Crystal  Space group  Theory  Result
UTa3O10  Fddd, orthorhombic  r2SCAN+U  mean Bader charge on uranium atoms 2.88 e; mean Bader charge on tantalum atoms 3.09 e; mean Bader charge on oxygen atoms -1.21 e
Li3Mn2(HP2O7)(P2O7)  P1, triclinic  r2SCAN+U  heat of formation -2.41 eV per atom
FeIr4Ga3  P4/mmm, tetragonal  r²SCAN  unscreened free-electron (Drude) plasma energy 3.84 eV; minimum unscreened plasma energy over polarizations 3.56 eV; lowest plasmon frequency 20.11 eV; solar absorptance of an opaque sample 49 %; daylight transmittance of a 10 nm film 23 %; bandwidth of hyperbolic dispersion 0.00 eV
Hf2MoZn  P4/mmm, tetragonal  r²SCAN  shear modulus 58.8 GPa; Young's modulus 155 GPa; Poisson's ratio 0.32; calculated density 12 g/cc; bulk modulus under hydrostatic loading 144 GPa; Ranganathan–Ostoja-Starzewski anisotropy index 0.68
Ge2S5  P-1, triclinic  r2SCAN+rVV10  electron effective mass for density of states calculations 1.1 m_e; conduction-band effective DOS at 300 K 3e+19 cm⁻³; splitting between the lowest and second-lowest conduction bands 0.08 eV; effective mass of holes 13 m_e; DOS effective mass m*_DOS (holes) 8.6 m_e; valence band effective density of states Nv at 300 K 6.3e+20 cm⁻³
Pt2CdSi  Pmmn  r²SCAN  unscreened plasma frequency 6.04 eV; square root of the mean-square Fermi velocity 9.41 ×10⁵ m/s; ρ0 × λ 13.4 ×10⁻¹⁶ Ω m²; ħω_p,min 4.88 eV; largest intraband plasma frequency 7.06 eV; product of resistivity and electron mean free path along the most favourable axis 9.69 ×10⁻¹⁶ Ω m²
CuH4P2O6  P21/c  r²SCAN  electron effective mass 38.00 m_e
Nb2PtTe6  C2/m, monoclinic  r2SCAN+rVV10  elastic tensor component C44 14.8 GPa; elastic tensor component C55 12.8 GPa; elastic tensor component C66 12.0 GPa; elastic tensor component C15 5.7 GPa; elastic tensor component C25 0.9 GPa; elastic tensor component C35 5.8 GPa
Ag(AsF6)F  Pnma, orthorhombic  r²SCAN  maximum sphere-projected spin moment 0.47 Bohr magnetons; altermagnetic stabilisation energy, min E_other − min EAM -1.0 meV per magnetic atom
Sc5Re2C7  Cmmm, orthorhombic  r²SCAN  DOS at the Fermi level (SOC included) 0.18 per eV per atom
MgRuP  P-62m, hexagonal  r²SCAN  Ru-4d N(EF) per eV per Ru atom 0.49; P-3p N(EF) per eV per P atom 0.27
La8As3Te4S  R-3m, rhombohedral  r2SCAN+rVV10  imaginary part of the interband dielectric function at 0.5 eV 23; imaginary part of the interband dielectric function at 0.75 eV 19; imaginary part of the interband dielectric function at 1 eV 8.4; imaginary part of the interband dielectric function at 1.25 eV 3.5; imaginary part of the interband dielectric function at 1.5 eV 1.9; imaginary part of the interband dielectric function at 2 eV 1.8